We ran DFT-r2SCAN on trigonal AuPbAs (space group P3m1) (on the lattice of AuSbAs) and found that its lowest q = 0 optical phonon frequency ν_opt (minus sign if imaginary) is 82.57 cm-1. When Cd4S2SeTe (space group I-4) is calculated with v2-sregTM, the direction-averaged hole mass m_h (harmonic mean) is 0.281 m_0. When trigonal TaPdTe3S (space group P3m1) is calculated with BEEF-vdW, the mean density of states in a window of roughly ±0.2 eV centred on E_F is 0.577 states/eV per atom. We ran r2SCAN+SOC on hexagonal ordered Cu3In0.5Ga0.5 (space group P-6m2) and found that its computed electronic band gap is 0.00 eV.